Simulation summary

2H-NbS2 (P63/mmc) (+1.2% biaxial strain in the (0001) plane) was studied in DFT-LDA, where its average DOS within approximately ±0.2 eV of the Fermi level equals 0.898 states/eV per atom, its elastic strain energy equals 3.763 meV/atom and its average in-plane stress (tensile positive) equals 3.005 GPa. FeB-type TiSi (Pnma) (-0.5% biaxial strain in the (001) plane) was studied in DFT (PBEsol), where its lowest q = 0 optical phonon frequency ν$_{opt}$ (minus sign if imaginary) equals 170.7 cm^-1. Within DFT (PBEsol), Ba2CoGa (R3m) (+1% uniaxial strain along [11-20], other dimensions held) (remark: without LO-TO splitting) is found to have a highest Γ-point phonon frequency of 195 cm^-1. Within DFT (PBEsol), barium gallium silicide (Ba$_2$Ga$_3$Si) (P6/mmm, hexagonal) is found to have a formation energy from the elements of -0.5 eV per atom.